Q: What does rVV10 give for trigonal RuPdPtO6 (P312)?
A: The energy of mixing from RuPd2O6 and RuPt2O6 in the P-31m structure is -3.068 meV/atom and the Poisson's ratio (Hill average) is 0.281.